Calculated properties

Crystal & Symmetry & System & Method & Remark & Result \\
\hline
ZnBeTe2 & I-42d & electrons & HSE06 + spin-orbit coupling & - & Seebeck coefficient at 900 K (doping 1e+18 per cm³) -667 μV/K; Seebeck coefficient at 900 K (doping 1e+19 per cm³) -470 μV/K; Seebeck coefficient at 900 K (doping 1e+20 per cm³) -284 μV/K; Seebeck coefficient at 900 K (doping 1e+21 per cm³) -142 μV/K \\
monoclinic ULi2K2Se4 & #12 & - & r²SCAN+rVV10 & - & net moment 0.00 μB/atom \\
Ba$_{2}$GaNbO$_{6}$ & Fm-3m, #225 & F replacing O & r²SCAN with HSE06 band edges & further charges may be stable & transition level below conduction band (+1/0) 0.80 eV \\
Sc$_{2}$HfIr$_{2}$ & P-3m1, #164 & - & DFT-r2SCAN & - & quadrupole coupling size (Hf) 1994 MHz; highest NQR line (Hf) 427 MHz; field gradient Vzz (Ir) -8.91 ×10²¹ V/m²; field gradient's asymmetry (Ir) 0.00; quadrupole coupling size (Ir) 176 MHz; highest NQR line (Ir) 87.9 MHz \\
Ni8Ir2Ge & C2/m & - & r²SCAN + spin-orbit coupling & - & orbital moments (spins along [0.72 0 1], Ir) 0.063 μB; orbital moments (spins along [−0.18 0 1], Ir) 0.087 μB \\
Ba$_{2}$MgBiSb & Cmc2$_{1}$, #36 & Bi-on-Sb antisite defect, under the most favorable growth conditions for the defect & r²SCAN+rVV10 with HSE06 band edges & - & formation energy with Fermi level in mid gap -0.01 eV \\
interface between amorphous Al$_{0.6}$Sc$_{0.4}$O$_{1.29}$N$_{0.14}$ and WS$_{2}$ monolayer & - & - & DFT-r2SCAN & a learned potential made the glass; this method failed its lab check & insulator density 3.265 g/cm³; insulator's optical permittivity 3.489 \\
MgCrPt$_{6}$ & P4/mmm, #123 & - & r²SCAN + spin-orbit coupling & - & magnetic anisotropy constant 2.55 MJ/m³; magnetic anisotropy energy 1.9 meV per magnetic atom \\
Mo$_{2}$Ni$_{5}$Pt$_{2}$ & C2/m, #12 & - & DFT-r2SCAN & - & field gradient Vzz (Pt) 9.03 ×10²¹ V/m²; field gradient's asymmetry (Pt) 0.24 \\
Sr$_{4}$CaTe$_{5}$ & I4/mmm, #139 & - & HSE06 + spin-orbit coupling & - & undoped Seebeck coefficient with scattering by density of states (900 K) -249 μV/K \\
In$_{x}$Ga$_{1-x}$Sb (x = 0.0625)/InAs$_{1-x}$Sb$_{x}$ (x = 0.3125) heterostructure, pseudomorphic on InAs$_{0.6875}$Sb$_{0.3125}$(001) & - & - & HSE06 + spin-orbit coupling & - & calculated second layer's gap 0.073 eV \\
Li$_{5}$Ni$_{3}$Sn$_{2}$O$_{10}$ & P-1, #2 & - & r²SCAN+U shifted to the HSE06 gap & - & direct absorption at 589 nm 26 per μm \\
C2/m Ni3Sn4(100) on I41/a AgTcO4(101) & - & - & r²SCAN+rVV10 & - & interface dipole -0.57 eV \\
MgAu$_{2}$Zn$_{2}$ & I4/mmm, #139 & 197Au Mössbauer parameters & DFT-r2SCAN & - & quadrupole splitting (Au) -3.70 mm/s; field gradient Vzz (Au) -34.8 ×10²¹ V/m²; field gradient's asymmetry (Au) 0.00 \\
Hf$_{2}$ZrIrAu$_{2}$Ga$_{3}$ & Amm2, #38 & - & DFT-r2SCAN & - & field gradient's asymmetry (Hf) 0.23 \\
film of Pnnm CaBr$_{2}$(110) on Pn-3m SiC$_{2}$N$_{4}$(110) & - & - & r²SCAN+rVV10 with HSE06 band edges & - & valence offset (film less substrate) -0.64 eV; conduction offset (film less substrate) -0.32 eV \\
Ge(SO3)2 & P21/c & Sb on Ge's site, in the growth that favours it most & r²SCAN with HSE06 band edges & - & formation energy with Fermi level at valence band top (charge +1) -0.95 eV \\
yttrium carbodiimide & R-3c, #167 & at T = 300 K & DFT-r2SCAN & - & median free path (heat carriers) 37 nm; median lifetime (heat carriers) 12 ps \\
Ba3AuP & P21/m & 197Au Mössbauer spectrum & r²SCAN+rVV10 & - & quadrupole splitting (Au) 1.42 mm/s; field gradient Vzz (Au) 12.5 ×10²¹ V/m²; field gradient's asymmetry (Au) 0.64 \\
Ce$_{2}$CdO$_{2}$Se$_{2}$ & P4$_{2}$/nmc, #137 & - & DFT-r2SCAN & - & magnetisation 0.15 T \\
double perovskite La$_{2}$CoFeO$_{6}$ & P2$_{1}$/c, #14 & - & r²SCAN+U & - & effective density of valence states at 300 K 4.3e+19 per cm³; distance to the next valence band of its spin 0.00 eV; distance to the valence top of the other spin 0.24 eV \\
Ca$_{3}$Ga$_{2}$ & P4/mbm, #127 & - & DFT-r2SCAN & - & plasma frequency 3.55 eV; rms Fermi velocity 4.43 ×10⁵ m/s; resistivity times mean free path 19.4 ×10⁻¹⁶ Ω m²; lowest plasma frequency 2.35 eV; highest plasma frequency 5.18 eV; resistivity times mean free path along best axis 10.8 ×10⁻¹⁶ Ω m² \\
K$_{2}$AlF$_{5}$·H$_{2}$O & Cmcm, #63 & Si replacing Al, under the most favorable growth conditions for the defect & r²SCAN with HSE06 band edges & - & formation energy with Fermi level at valence band top (charge +1) -2.90 eV \\
Ba$_{2}$MgB$_{6}$O$_{12}$ & R-3, #148 & at T = 600 K & DFT-r2SCAN & - & lattice thermal conductivity within one 100 nm grain (c) 1.1 W/(m K) \\
HgCdO2 & C2/m & Cl on O's site, in equilibrium with the phases into which the crystal would decompose & r²SCAN with HSE06 band edges & further charges may be stable; The perfect crystal gains by a distortion that a defect or a carrier set off in another calculation, so it is probably unstable at 0 K, and these numbers are for the undistorted form & formation energy with Fermi level in mid gap 1.02 eV \\
zinc-blende AlAs & F-43m & Ti on Al's site & DD-RSH-CAM & - & zero phonon line (electron capture at charge +1) 1.71 eV; relaxation energy (electron capture at charge +1) 0.20 eV; mean phonon energy (electron capture at charge +1) 39 meV; emission peak if radiative (electron capture at charge +1) 1.51 eV; emission width at 300 K (electron capture at charge +1) 0.26 eV \\
VWFe & P4/nmm, #129 & - & r²SCAN + spin-orbit coupling & - & orbital moments (spins along c, W) 0.005 μB; orbital moments (spins along c, Fe) 0.056 μB; orbital moments (spins along a, W) -0.010 μB; orbital moments (spins along a, Fe) 0.069 μB \\
vanadium dioxyfluoride & Cc, #9 & - & DFT-r2SCAN & - & rms displacement along one axis at 298 K (V) 0.073 Å; rms displacement along one axis at 298 K (O) 0.102 Å; rms displacement along one axis at 298 K (F) 0.101 Å \\
manganese phosphorus triselenide & C2/m, #12 & - & r²SCAN + spin-orbit coupling & - & orbital moments (spins along b, Mn) 0.015 μB; orbital moments (spins along [1 0 0.01], Mn) 0.015 μB \\
Sc$_{4}$HfCo$_{5}$ & P4/mmm, #123 & - & r²SCAN + spin-orbit coupling & - & orbital moments (spins along c, Hf) -0.032 μB; orbital moments (spins along a, Hf) -0.022 μB \\
WCo$_{4}$Ni$_{15}$ & P4/mmm, #123 & - & DFT-r2SCAN & - & field gradient's asymmetry (W) 0.00 \\
Hf$_{3}$ZrO$_{8}$ & P-1, #2 & interstitial Zr & r²SCAN with HSE06 band edges & further charges may be stable & transition level below conduction band (+4/+3) 2.47 eV \\